Simulation summary

## Mo2Si2O7 (space group C2/m), double counting: following, bands: r2scan, kelvin: 600
r²SCAN+DMFT at 600 K results
percentage of magnetic-ion-derived states at the poorer edge of the DMFT gap E_g, reported as 0 if E_g is zero or set by a wide band: 84 %

## chromium dihydride (space group I4/mmm, tetragonal)
PBEsol+DMFT at 600 K with a fixed double counting results
percentage of magnetic-ion-derived states at the poorer edge of the DMFT gap E_g, reported as 0 if E_g is zero or set by a wide band: 0.00 %